First-principles data

1. m-HfO2 (001) slab in vacuum (P21/c, 6 cation layers), 2×1 cell, bare, 2 Dy and 1 V_O per 53 Å² cell with Dy substituted for Hf, dopants in the outermost cation layer: one-shot HSE06 on r²SCAN+rVV10 orbitals and geometries (remark: not checked against measurements; the k-mesh can miss a band edge; 4f levels left out) ionisation energy (face near the dopants) 7.46 eV, ionisation energy (far face) 8.10 eV, electron affinity (face near the dopants) 2.43 eV, electron affinity (far face) 3.08 eV, theoretical band gap (counting any surface states) 5.02 eV
2. amorphous Ga-Zn oxide (Ga:Zn = 1:1), O atom (bonded to 1 Ga and 2 Zn; 2.78 Å from the defect) at an O vacancy holding two H (charge +2; as one H on metal and a hydroxyl; the missing O was bonded to 1 Ga and 2 Zn; nearest metals Ga at 1.7 Å, Zn at 2.1 Å, Zn at 2.1 Å, Zn at 2.9 Å and Zn at 3.8 Å): r2SCAN (remark: such values missed their lab check; a learned potential made the glass) quadrupole coupling C_Q of ¹⁷O 5.31 MHz, field-gradient asymmetry η 0.38
3. formation of adsorbed HN(CH3)2 from Al(N(CH3)2)* and H*, leaving Al*, on the Al-terminated Ni2Al3(10-11) facet: harmonic transition-state theory on rev-vdW-DF2 (remark: this method missed its lab check on barriers; the saddle is only one stage's, and another may be higher; DFT didn't follow the whole path) log10 of the forward rate constant in s⁻¹ (200 °C, per site at unit coverages) -2.7, log10 of the forward rate constant in s⁻¹ (300 °C, per site at unit coverages) 0.2, log10 of the forward rate constant in s⁻¹ (400 °C, per site at unit coverages) 2.3, log10 of the backward rate constant in s⁻¹ (300 °C, per site at unit coverages) 2.4
4. molybdenum carbide (MoC) (space group P-6m2, no. 187), (0001) cleavage, WC-type lattice, fracture surfaces ending in Mo and C respectively, their top layers 1.41 Å apart in the bulk: RPBE on rescaled r²SCAN geometries (remark: not checked against measurements) relaxed work of separation (both faces together, in the 1×1 cell) 8.25 J/m², rigid work of separation (both faces together, unrelaxed) 10.26 J/m², peak traction (in rigid separation, estimated at r2SCAN's peak opening) 80.2 GPa